DFT results

compound & space group & theory & upper limit of the phonon spectrum [1/cm] & highest zone-center longitudinal optical phonon frequency [1/cm] & centroid of the phonon DOS [1/cm] & first-moment Debye temperature [K] & widest gap in the phonon density of states [1/cm] & zero-point energy correction [meV atom⁻¹] \\
\hline
MgMnGe2O6 & C2/c & r²SCAN+U & 893 & 884 & 392 & 753 & 76 & 73.0 \\